{"formula": "CuSb", "sg": "P2_1/m", "xc": "DFT-r2SCAN", "shear modulus [GPa]": 14, "elastic modulus [GPa]": 37}
{"formula": "BiHfTaO6", "sg": "P312", "xc": "DFT-r2SCAN", "shear modulus [GPa]": 68, "elastic modulus [GPa]": 177}